## OH⁻ cleavage TS of the Sc-O bond of the Sc2O3 cluster model ScF2(H2O)-OSc(OH)2(H2O) in aqueous solution, 3 further explicit waters, etchant at 1 mol/L, hydrolysis; at this point: Sc-O breaks and H transfer
B3LYP-D4/C-PCM results
r(Sc–O_leaving): 2.560 angstrom
magnitude of the imaginary frequency ν‡: 705 cm^-1

## second intermediate formed when H2O2, without breaking its O-O bond, cleaves the Sc-O bond of Sc(OH)2(H2O)-OSc(OH)2(H2O) (cluster model of Sc2O3) in water, 3 further explicit waters, etchant at 1 mol/L, a path on which the metal first binds the new group; at this point: with the bond whole and a new group other than water on the metal
B3LYP-D4/C-PCM results
r(Sc–O_leaving): 2.100 angstrom